Ru(0001) with no preadsorbed species, band of the bend of CH bonded to two C and two Ru (the 3rd highest in wavenumber of 3 such; 2 modes per cell) at the reacting site after the step RuCp2 → C10H9Ru* + H* (RuCp2 dissociates at a C-H bond of a ring), 1.0 nm² surface cell by GGA-PBEsol (remark: such values missed their lab check in r2SCAN+rVV10; the product may have lower forms) → mean harmonic wavenumber weighted by IR intensity 712 1/cm
OH-terminated α-cristobalite SiO2(101) with 4.9 single Si-OH groups per nm², band of the Si-O stretch of OH bonded to Hf and Si (one mode per cell) at the reacting site before the step O-HfBr3* + NH3 → O-HfBr2(NH2)* + HBr (earlier: HfBr4 binds at O-H and loses Br as HBr), 1.6 nm² surface cell by GGA-PBEsol (remark: such values missed their lab check in r2SCAN+rVV10; less sure, as it couples to atoms that were held) → harmonic normal-mode frequency 804 1/cm
β-Si3N4(0001) with 6.0 NH2 and 6.0 NH per nm², band of the N-H stretch of hydrogen-bonded NH2 bonded to Hf and Si (the higher in wavenumber of 2 such; one mode per cell) at the reacting site before the step N-H* + N-Hf(NH2)3* → (N)2Hf(NH2)2* + NH3 (earlier: HfCl4 binds at N-H and loses Cl as HCl, then NH3 replaces the grafted group's Cl with NH2, releasing HCl (three times)), 1.5 nm² cell by r²SCAN+rVV10 (remark: such values missed their lab check in r2SCAN+rVV10) → harmonic normal-mode frequency 3372 1/cm, harmonic freq. (deuterated, H → D) 2446 1/cm
Rh(111) with no preadsorbed species, band of the in-plane vibration of H bonded to three Rh (the lower in wavenumber of 2 such; one mode per cell) at the reacting site before the step NMe2* + H* → HNMe2 (earlier: HNMe2 dissociates at a bond to H), 1.0 nm² surface cell by GGA-PBEsol (remark: such values missed their lab check in r2SCAN+rVV10) → harmonic normal-mode frequency 764 1/cm
GaN (gallium nitride), P-for-N substitution complexed with a native N interstitial, charge 0, Cs symmetry, local vibrational mode: the 2nd highest of 4 by RPBE at r²SCAN's lattice → mode frequency (harmonic) 779 1/cm
clean p(2×2)-reconstructed Ge(100) surface with asymmetric dimers, band of the rock of CH3 bonded to N (the highest in wavenumber of 4 such; one mode per cell) at the reacting site after the step SiMe3(NMe2) → SiMe3* + NMe2*, 1.3 nm² surface cell by GGA-PBEsol (remark: the product may have lower forms) → harmonic normal-mode frequency 1199 1/cm
rhombohedral perovskite LAO, Ca-for-La substitution complexed with an interstitial H atom, charge 0, C1 symmetry, local vibrational mode: the highest of 3, mainly a stretch of O-H by HSE06 at r²SCAN's lattice (remark: rough, as the stretch pulls hard on its neighbours) → mode frequency (harmonic) 3311 1/cm
Si(100)-(2×1) surface made up of H–Si–Si–OH dimers with all OH groups on one side of the row, band of the Si-H stretch of SiH bonded to three Si (one mode per cell) at the reacting site before the step O-H* + O-HfCl3* → (O)2HfCl2* + HCl (earlier: HfCl4 binds at O-H and loses Cl as HCl), 1.2 nm² surface cell by rev-vdW-DF2 → harmonic normal-mode frequency 2111 1/cm